orthorhombic La₅Rh₄ [No. 62], (100) surface plane, top layer Rh, then 2 La and 2 La by r2SCAN -> Rh surface-atom displacement along the outward normal, referenced to the slab center -0.28 angstrom
Ti3VN4 [Pm-3m], (110) surface, ending in Ti2N2 over TiVN2 by r2SCAN -> vacuum work function 3.2 eV